[r²SCAN+rVV10] Ge(100)-(2×1), with one F on each dimer atom, etch step (*Ge)GeF3 + H2O(g) → *GeH + GeF3(OH)(g) (H2O breaking the last Ge-Ge back bond; once the site has reacted with 2 F2), 1.28 nm² cell (remark: may include the relief of strain in an etched pit; other bonds change too): zero-point contribution to ΔE_rxn from separated reactants to separated products = -0.04 eV